DFT results

DFT (PBEsol) gives a vanadium-for-titanium substitution in ZrTiNbN3 in No. 107 (sublattice concentration 1/5) a unit-cell parameter a of 3.105 Å, a lattice parameter c of 13.15 Å, a mean dopant-site bond length (CN = 6) of 2.184 Å and a lattice volume change on a per-atom basis of -0.311 %.

DFT-LDA predicts that a sheet of WMoS2Se2 in Pm (1 layer) has a CBM effective mass of 0.43 m_e.

DFT-LDA gives Nb_Ti in ordered Hf0.5Ti0.5O2 in No. 113 (sublattice concentration 1/4) a net spin magnetisation per cell of 0.987 μ_B and a largest local magnetic moment (spin contribution) of 0.232 μ_B.

SevenNet-l3i5 (machine-learned potential) gives the (010) surface of Ni3Te2 in P21/m (3.7 Å film) a surface energy γ of 0.6 J m-2.

PET-OMat-S (machine-learned potential) gives AlInGa2S6 in No. 146 a ΔHf of -0.6 eV atom⁻¹.

rev-vdW-DF2 gives a (100)-oriented α-LiSiNO surface (13.0 Å thick layer) (remark: doubtful: it includes the strain energy of another functional's geometry) a surface energy γ of 1.8 J m-2.

DFT (PBE) predicts that the (100) surface of TaNbN2 in Imm2 (5.9 Å film) has a density of states N(E) averaged over approximately EF ± 0.2 eV of 0.643 states/eV per atom.

WC predicts that IrNiGaBi in No. 31 has a density of states N(E) averaged over approximately EF ± 0.2 eV of 0.508 states/eV per atom.

RPBE predicts that Ti2NbVSi8 in No. 25 has a density of states N(E) averaged over approximately EF ± 0.4 eV of 0.430 states/eV per atom.

MACE-MPA-0 (machine-learned potential) predicts that GeSiS2O2 in C2 has a mean atomic volume of 19 Å³ per atom.

DFT (PBEsol) predicts that a (110)-oriented ordered W0.5Mo0.5Si2 surface in No. 12 (8.9 Å thick layer) has an electron work function of 5.0 eV.

DFT (PBE) predicts that the (001) surface of InTaS2Se2 in P21/c (6.3 Å film) has an ionization potential (IP) of 5.7 eV.

revTPSS predicts that Fe6PtNi in P-6m2 has a magnetic moment of 2.2 Bohr magnetons per atom.

DFT (PBE) predicts that ordered NbAs0.5P0.5 in No. 44 (remark: doubtful: it includes the strain energy of another functional's geometry) has a ΔHf of -0.8 eV atom⁻¹.

DFT (PBE) predicts that a (010)-oriented NbW2 surface in No. 69 (4.5 Å thick layer) has an average nearest-neighbor distance of 2.638 Å, a film thickness measured between the outermost atomic centers of 2.344 Å and a minimum atomic pair distance r_min of 2.562 Å.

PET-OMat-S (machine-learned potential) gives In_Cd in Cd2HgF6 in No. 164 (sublattice concentration 1/8) a substitutional energy of -0.9 eV.

PBE+D3(BJ) predicts that Pt3Se4S2 in No. 146 has a unit-cell parameter a of 6.418 Å and a lattice parameter c of 14.34 Å.

r2SCAN+D3(BJ)-ATM predicts that I substituting for Te in a sheet of BiSbSe2Te (1 in 7) (remark: doubtful) has an electron work function of 4.7 eV.

DFT (PBEsol) gives a (010)-oriented In2Ga2AlP5 surface in No. 8 (7.9 Å thick layer) an average nearest-neighbor distance of 2.373 Å, a film thickness measured between the outermost atomic centers of 6.647 Å and a minimum atomic pair distance r_min of 2.315 Å.

PET-OMAD-S (machine-learned potential) gives I_S (site 1 of 4) in Mo3ReS8 in No. 25 (sublattice concentration 1/16) (remark: doubtful: it includes the strain energy of another functional's geometry) a substitutional energy of 1.6 eV.

AM05 predicts that Ti substituting for Zr in ZrTaSi2 in R-3m (1 in 7) has a density of states N(E) averaged over approximately EF ± 0.4 eV of 0.522 states/eV per atom.

DFT (PBEsol) predicts that a (10-10)-oriented Ti4Al2CN surface in No. 164 (13.0 Å thick layer) has an electron work function of 3.8 eV.

DFT (PBE) predicts that SnGeSi2O8 in No. 71 has a CBM effective mass of 0.27 m_e.

DFT (PBE) gives the (11-20) surface of BaSi2 in P6/mmm (4.1 Å film) an electron work function of 2.8 eV.